Simulation summary

When the complex formed by an O-site vacancy and Nb replacing Zr in monoclinic ZrO2 (charge -2, spin 1/2, on the O site with 4 Zr at a mean 2.21 Å, about C1 symmetry, nucleus: Zr with 6 O at 2.11 to 2.24 Å, 3.12 Å from the atom with the most spin) is calculated with DD-PBE0 on HSE06 geometries (remark: hardly checked against measurements for such a metal; the isotropic part is numerically unsure by about 3 MHz; the isotropic part lacks core polarization), the a_iso(⁹¹Zr) is -11.7 MHz.